Computed values

Task: estimate the r2SCAN meta-GGA result for YInGa2O6 (P-3m1).
Answer: lowest optical phonon at the zone centre (negative if imaginary) 94.28 cm⁻¹

Q: What does RPBE give for B2 ruthenium monosilicide (uniaxial strain ∥ [001]: -3%)?
A: The lowest optical phonon at the zone centre (negative if imaginary) is 230.4 cm⁻¹.

Task: estimate the MACE-MPA-0 (machine-learned potential) result for Ta2MoN3 (P-6).
Answer: lowest optical phonon at the zone centre (negative if imaginary) 53.28 cm⁻¹

Task: estimate the PET-MAD-S 1.6 (machine-learned potential) result for SbGaAlP3 (Imm2, #44).
Answer: lowest optical phonon at the zone centre (negative if imaginary) 21.64 cm⁻¹